DFT results

At the DFT (r2SCAN) level, the (151) face of orthorhombic Nb<sub>5</sub>Ti (Cmmm) shows a WF of 4.07 eV.
According to r2SCANh, tetragonal CdAg<sub>2</sub>SiS<sub>4</sub> (I-42m) (remark: without LO-TO splitting) has a maximum zone-center phonon frequency (no LO-TO splitting) of 514 cm^-1.
According to DFT (r2SCAN), orthorhombic GaZnPS (Pmn2<sub>1</sub>) has a volume of 20.0 Å^3/atom.
According to r2SCAN+rVV10, tetragonal ScLa<sub>2</sub>Si<sub>2</sub> (P4/mbm) has a compression modulus of 72 GPa.
According to DFT (r2SCAN), the (11-1) surface of Sr2CaMoO6 (P21/c) has a surface energy σ of 1.04 J/m2.
According to DFT (r2SCAN), Ir3Cu (Pm-3m) has a magnetic moment of 0.00 μB/atom.
According to hybrid DFT (HSE06), orthorhombic Nb<sub>6</sub>SrO<sub>16</sub> (Amm2) has a theoretical band gap of 3.14 eV.
At the r2SCAN+rVV10 level, orthorhombic ErAsSe (Pnma) shows a compression modulus of 87 GPa.
At the DFT (r2SCAN) level, the (210) face of cubic ZnIr<sub>2</sub>Hf (Fm-3m) shows a WF of 4.13 eV.
At the hybrid DFT (HSE06) level, trigonal ReCrSrO<sub>6</sub> (P312) (temperature: 300) shows a four-phonon scattering rate normalized to the total rate for heat-carrying phonons at room temperature (BTE at the HSE06 level) of 7.0 % and a mean free path above which phonons carry half of the heat at room temperature (Boltzmann transport, HSE06) of 21.8 nm.
At the at 0 K, r2SCAN+rVV10 level, Na4PbSi2Se6 (C2) shows a maximum clamped Pockels coefficient r^S of 4.25 pm/V, a clamped (n³r)_max of 60.2 pm/V and a largest clamped electro-optic figure of merit n³r/ε with ε along the field of 4.63 pm/V.
At the a photodiode's simulation (drift-diffusion, with HSE06's gap and AMSET on r2SCAN's bands) level, scheelite-type sodium pertechnetate shows a photodetector bandwidth of 0.43 GHz, a product of 3 dB bandwidth and QE of 0.43 GHz, a photocurrent density at saturation of 37.3 A/cm² and a quantum efficiency at a wavelength of 193 nm of 100 %.